Computed values

Within r2SCAN meta-GGA, Ca1 Lu2 O4(302) surface [Pnma] is found to have a surface formation energy of 1.28 J m-2.
Se2 Si1(101) surface [I-42d] was studied in r2SCAN meta-GGA, where its surface formation energy equals 0.09 J m-2.
Within r2SCAN meta-GGA, GaRe3N6 [P6322] is found to have an enthalpy of formation of -0.16 eV atom⁻¹.
ScZrBe2Si2 [P-3m1] was studied in r2SCAN meta-GGA, where its incompressibility equals 123 GPa.
Within r2SCAN meta-GGA, Ni6 Pd1 Si1 [P4/mmm] is found to have an incompressibility of 215 GPa.
Within HSE06 hybrid DFT, Pd1 Se1 [P4_2/mbc] is found to have a computed direct band gap of 0.99 eV.
La2 Ni3 [Cmcm] was studied in r2SCAN meta-GGA, where its elastic shear modulus equals 18 GPa and its elastic modulus (E) equals 49 GPa.
Li2 Mn1 O12 W3 [P2/c] (element: O) was studied in r²SCAN+U, where its energy to create one oxygen vacancy on a crystal facet equals 0.18 eV.
Within HSE06 hybrid DFT, Te2SO7 [Pmn21] is found to have a computed direct band gap of 4.67 eV.
Within r²SCAN+D4, Sc1 Se2(11-22) surface [P-3m1] is found to have a work function φ of 5.46 eV.
Within r²SCAN+rVV10, Cs(100) surface [Im-3m] is found to have a surface formation energy of 0.10 J m-2.
Ga3 O12 Sc2 Y3 [Ia-3d] was studied in r2SCAN meta-GGA, where its weighted surface energy of the Wulff shape equals 1.62 J m-2, its equilibrium morphology flatness equals 1, its elongation of the Wulff polyhedron equals 1, its sphericity of the equilibrium crystal shape equals 0.95 and its formation energy of a 5-nanometer particle equals -3.105 eV atom⁻¹.
Cs2 H6 Na1 Y1 [Fm-3m] was studied in r2SCAN meta-GGA, where its elastic shear modulus equals 13 GPa and its elastic modulus (E) equals 32 GPa.
Within r2SCAN meta-GGA, Hf2ZrNbWC5 [R3m] is found to have a net spin moment of 0.00 μB per atom.
Within r²SCAN+rVV10, In26 P26 Se1 Tc1 [F-43m] is found to have a net spin moment of 0.09 μB per atom.
Within r2SCAN meta-GGA, Ba4 Cu1 Si19 Zn3(12-32) surface [R3c] is found to have a surface formation energy of 0.91 J m-2.
Al5 N9 Sn7 Ti18 [P1] was studied in r2SCAN meta-GGA, where its V/N equals 14.4 Å³/atom.
Within r²SCAN+D4, As1 Bi1 Sb2 [R3m] is found to have a V/N of 29.6 Å³/atom.
Within G0W0 from r²SCAN, with spin-orbit coupling where it matters, averaged at 300 K, over all directions, H1 O4 Se1 Y3 [R-3m] (start: r²SCAN, carriers: holes) is found to have a ⟨m_h*⟩ (G₀W₀) of 0.66 m0.
The (001) surface of Y5SiSe4 [I4/m] was studied in r2SCAN meta-GGA, where its r²SCAN adsorption energy E_ads of molecularly adsorbed H2 equals -0.21 eV.
Within r2SCAN meta-GGA, Al2 Li1 Mg2 P1 Te4 [Cc] is found to have a density ρ of 3.72 g/cm³ and a cohesive energy of 3.31 eV atom⁻¹.
As6 Hf1 O24 Sc4 Zn1(100) surface [Imm2] was studied in r2SCAN meta-GGA, where its surface formation energy equals 0.69 J m-2.
C7 Ir2 Pt1 W8 [P-6m2] was studied in r2SCAN meta-GGA, where its density ρ equals 17.17 g/cm³, its cohesive energy equals 7.77 eV atom⁻¹ and its density of states at the Fermi energy equals 0.258 per eV per atom.
Within r2SCAN meta-GGA, Ac2 Pd6 Si1(0001) surface [R-3m] is found to have a surface formation energy of 0.93 J m-2.